DFT results

With r2SCAN+rVV10, we obtain for a surface Ru atom (bonded to 9 Ru, and to I of the adsorbate; 1.2 Å below the adsorbate-free surface's top heavy atom; one of 2 alike) beside intact adsorbed HfI4 on Ru(0001), with a quarter layer of O in hcp hollows (2×2) (coverage 0.99 per nm²) (remark: partly dissociated, with a bond stretched by over 18%; a bond of the surface opens) a shortest bond length Ru-Ru of 2.57 Å, a longest bond length Ru-Ru of 2.73 Å and a bond length Ru-I (to the adsorbate) of 2.78 Å.